Computed values

Cs₂PdH₂ (space group Pnnm), (001) surface, 13.6 Å film; HISS+SOC; calculated smallest direct gap: 2.437 eV
YCuSe₂ (space group P2₁/c), point defect Hf_Y, 1 in 8; PET-MAD-S 1.6 (machine-learned potential); substitution energy: 2.30 eV